{"formula": "Ge2SeTe", "case": "atomically thin sheet, +3% biaxial strain in its plane", "xc": "DFT-LDA", "average electron effective mass [m₀]": 0.24}
{"formula": "tetragonal NaGaSe2", "sg": "I4/mcm, tetragonal", "xc": "DFT-LDA", "average electron effective mass [m₀]": 0.33}
{"formula": "HfTiS6", "case": "atomically thin sheet", "xc": "DFT-LDA", "average electron effective mass [m₀]": 0.49}
{"formula": "triclinic InGa3Al2P2As4", "sg": "P1, triclinic", "xc": "GGA-PBEsol", "average electron effective mass [m₀]": 0.08}
{"formula": "Ba2YInSe5", "sg": "Cmc21", "case": "+1% biaxial strain in the (001) plane", "xc": "r²SCAN", "average electron effective mass [m₀]": 0.25}
{"formula": "monoclinic GeO2", "sg": "C2/c, monoclinic", "case": "+0.5% biaxial strain in the (001) plane", "xc": "PBEsol+D3(BJ)", "average electron effective mass [m₀]": 0.55}
{"formula": "tetragonal CdIn2Se4", "sg": "P-42m, tetragonal", "case": "-0.5% biaxial strain in the (001) plane", "xc": "mBJ", "average electron effective mass [m₀]": 0.21, "measured": "unstrained CdIn2Se4 (α, P-42m): electron mass 0.15 m_e (300 K, thermoelectric power)"}
{"formula": "In2GaAl3P2N4", "sg": "P1", "xc": "rev-vdW-DF2", "average electron effective mass [m₀]": 0.16}
{"formula": "rhombohedral Cd2Hg2S3Se", "sg": "R3m, rhombohedral", "xc": "r2SCAN+rVV10", "remark": "doubtful: the gap is so narrow that the bands may be inverted", "average electron effective mass [m₀]": 0.04}
{"formula": "rhombohedral ZnGaAlO4", "sg": "R3m, rhombohedral", "case": "+3.38% shear strain between [11-20] and [1-100]", "xc": "GGA-PBEsol", "average electron effective mass [m₀]": 0.26}
{"formula": "monoclinic Cs2GeSe3", "sg": "C2/m, monoclinic", "xc": "GGA-PBEsol", "average electron effective mass [m₀]": 1.35}
{"formula": "orthorhombic Ti2N2O", "sg": "Cmc2_1, orthorhombic", "xc": "PW91", "average electron effective mass [m₀]": 0.93}
{"formula": "rhombohedral MgGeO3", "sg": "R-3, rhombohedral", "case": "on the lattice of MgTiO3", "xc": "GGA-PBE", "average electron effective mass [m₀]": 0.31}
{"formula": "monoclinic Ga3AlAs4", "sg": "Cm, monoclinic", "case": "+4.5% uniaxial strain along [001], other dimensions held", "xc": "GGA-PBEsol", "remark": "doubtful: the gap is so narrow that the bands may be inverted", "average electron effective mass [m₀]": 0.03}
{"formula": "monoclinic Li4GeCO6", "sg": "C2, monoclinic", "case": "at 12 GPa", "xc": "mBJ", "average electron effective mass [m₀]": 2.03}
{"formula": "monoclinic GeSiO4", "sg": "C2, monoclinic", "xc": "GLLB-SC", "average electron effective mass [m₀]": 0.65}
{"formula": "tetragonal GaAlWO6", "sg": "P-42_1m, tetragonal", "xc": "DFT-LDA", "average electron effective mass [m₀]": 0.70}
{"formula": "monoclinic SnGeSi4N8", "sg": "Pm, monoclinic", "xc": "GGA-PBEsol", "average electron effective mass [m₀]": 0.43}
{"formula": "trigonal Sc3Ga2Al3N8", "sg": "P3m1, trigonal", "xc": "RPBE", "average electron effective mass [m₀]": 0.29}
{"formula": "hexagonal AsF5", "sg": "P6_3/mmc, hexagonal", "xc": "r2SCAN+D3(BJ)", "average electron effective mass [m₀]": 0.82}
{"formula": "monoclinic MgSnZn2O4", "sg": "Pm, monoclinic", "xc": "GGA-PBEsol", "average electron effective mass [m₀]": 0.40}
{"formula": "tetragonal Pb2TiSnO6", "sg": "P4/mmm, tetragonal", "xc": "GGA-PBE", "remark": "doubtful", "average electron effective mass [m₀]": 0.72}
{"formula": "orthorhombic GaAl5As6", "sg": "Pmm2, orthorhombic", "xc": "GGA-PBEsol", "remark": "doubtful", "average electron effective mass [m₀]": 0.34}
{"formula": "rhombohedral Zn2SnGeO6", "sg": "R3, rhombohedral", "case": "-1.5% uniaxial strain along [0001]", "xc": "PBEsol+D3(BJ)", "average electron effective mass [m₀]": 0.21}
{"formula": "trigonal YScAl2O6", "sg": "P-3m1, trigonal", "case": "+0.5% biaxial strain in the (10-10) plane", "xc": "GGA-PBE", "average electron effective mass [m₀]": 0.42}
{"formula": "orthorhombic BaCaSn2O6", "sg": "Amm2, orthorhombic", "case": "on the lattice of BaCaTi2O6", "xc": "r²SCAN", "average electron effective mass [m₀]": 0.27}
{"formula": "trigonal ZrSiC2", "sg": "P3m1, trigonal", "xc": "GLLB-SC", "remark": "doubtful", "average electron effective mass [m₀]": 0.84}
{"formula": "In3Ga2Al2P7", "sg": "R3m", "case": "+2.4% biaxial strain in the (10-10) plane, other dimensions held", "xc": "DFT-LDA", "average electron effective mass [m₀]": 0.09}
{"formula": "4H-SiC", "sg": "P6_3mc, hexagonal", "case": "-0.5% biaxial strain in the (10-10) plane", "xc": "GFN1-xTB (tight binding)", "remark": "doubtful", "average electron effective mass [m₀]": 0.54, "measured": "unstrained SiC (4H, P63mc): electron mass 0.36 m_e (conductivity)"}
{"formula": "trigonal InAlN2", "sg": "P3m1, trigonal", "case": "+1.5% biaxial strain in the (0001) plane", "xc": "GGA-PBEsol", "average electron effective mass [m₀]": 0.14}
{"formula": "monoclinic TiSn3O8", "sg": "P2, monoclinic", "xc": "GGA-PBEsol", "average electron effective mass [m₀]": 0.32}
{"formula": "hexagonal W3MoS8", "sg": "P-6m2, hexagonal", "case": "at 6 GPa", "xc": "PBE+D3(BJ)", "average electron effective mass [m₀]": 0.46}